Formula, Space group, Case, Theory, Remark, Result
Ni2CuTe6, No. 12, -, LDA, -, calculated band gap Eg 0.00 eV
Sc4SiPS2, I-4m2, "(100) surface, 5.2 Å film", HSE06, doubtful, density of states within about 0.2 eV of the Fermi energy 0.345 states/eV per atom
hcp Ru, P63/mmc, "V substituting for Ru, 4.17% V", HSE06, -, density of states within about 0.4 eV of the Fermi energy 0.621 states/eV per atom
Sr2Mn3As2O2 (1 0 0) surface, No. 139, d_slab = 3.9 Å, vdW-DF, -, total magnetic moment per atom 1.23 Bohr magnetons per atom
Zr3NbTe8, No. 166, "2D form, 1L nanosheet", HSE06+D3(BJ), doubtful: it includes the strain energy of another functional's geometry, E_f -0.66 eV per atom
Cu2GeS3 (1 0 0) surface, No. 44, d_slab = 5.6 Å, HSE06, -, ionisation energy 5.67 eV
rock-salt SrPo (0 0 1) surface, -, d_slab = 16.9 Å, LDA, doubtful: it includes the strain energy of another functional's geometry, surface energy γ 0.40 J m-2
CsCaMnCl6, No. 5, "point defect I(Cl) (site 1 of 3), site fraction 1/18", r2SCAN, -, total spin moment per cell 12 Bohr magnetons; max. atomic spin moment ms 3.857 Bohr magnetons
Ca2ZnNAs, P4/mmm, "Si substituting for As, 1 in 6", r2SCAN+SOC, -, ΔE_sub 2.25 eV
V2Co, No. 140, -, HSEsol, -, density of states within about 0.4 eV of the Fermi energy 0.688 states/eV per atom
CoOs3Ga, No. 8, -, PBEsol, -, calculated band gap Eg 0.00 eV
Zr4AlC2Sb (11-20) surface, No. 187, d_slab = 6.7 Å, PET-MAD-S 1.6 (machine-learned potential), -, surface energy γ 1.97 J m-2
SnZrS2Se2, No. 2, -, HSE06+D3(BJ), doubtful, calculated band gap Eg 0.26 eV
PdNi, No. 156, -, PBEsol, -, compression modulus 209 GPa
RuIn3, No. 136, -, PBEsol, -, E_f -0.15 eV per atom
Zn7Ga3, P-1, -, r2SCAN, -, compression modulus 67 GPa
BaZnSn (11-20) surface, No. 194, d_slab = 4.6 Å, r2SCAN+SOC, -, ionisation energy 3.08 eV
Ta4Mo, No. 139, -, PET-OMAD-S (machine-learned potential), -, V/N 17.1 Å³/atom
CaCu2Zn9, No. 191, -, HSE06, -, density of states within about 0.4 eV of the Fermi energy 0.217 states/eV per atom
PtPd2In, P4/mmm, "Au substituting for Pd, 25% Au", r2SCAN, -, density of states within about 0.4 eV of the Fermi energy 0.525 states/eV per atom
Cu4Al3GaSe2Te6, No. 1, -, r2SCAN, -, V/N 26.0 Å³/atom
Mg2Pd (1 0 0) surface, No. 140, d_slab = 12.6 Å, HSE06, -, workfunction 3.33 eV
Ag2IrF6, P-31m, "Pb substituting for Ag, 1 in 6", r2SCAN, -, spin polarization ratio near the Fermi energy -66.07 %; total spin moment per cell 2 Bohr magnetons; max. atomic spin moment ms 0.384 Bohr magnetons
AgCuSnTe3 (0 1 0) surface, No. 11, d_slab = 4.3 Å, r2SCAN, -, ionisation energy 4.68 eV
Au6InSn3, No. 36, "point defect C(i)×, 40-atom simulation cell", PBEsol, -, density of states within about 0.4 eV of the Fermi energy 0.363 states/eV per atom
Ga3Al4As2Sb5, No. 1, "point defect Ge(Al) (site 3 of 4), site fraction 1/8", r2SCAN, -, "a-axis lattice constant 4.288 Å; length of lattice vector b 7.396 Å; c-axis length 12.75 Å; ⟨dNN⟩ (dopant site, 4-fold coordination) 2.655 Å; change in average atomic volume 0.759 %"
RhPt2CuAl8, No. 89, "point defect Pd(Pt) (next to 8 Al and 2 Cu), site fraction 1/4", r2SCAN, -, ΔE_sub 0.68 eV
MoInO4 (0 1 0) surface, No. 65, d_slab = 6.8 Å, r2SCAN+rVV10, -, workfunction 5.13 eV
ScHf2Al9, No. 123, "point defect B(i)×, supercell size: 24 atoms, reference: pure elements", PBEsol, -, E_form 1.35 eV
Rb8Pt2As3P, No. 8, -, MACE-MPA-0 (machine-learned potential), -, V/N 40.8 Å³/atom
Ca2Cu3O5 (1 0 0) surface, No. 65, d_slab = 5.8 Å, HSE06, -, workfunction 4.35 eV
TaNi (0 0 1) surface, No. 129, d_slab = 11.5 Å, TM, -, density of states within about 0.2 eV of the Fermi energy 0.828 states/eV per atom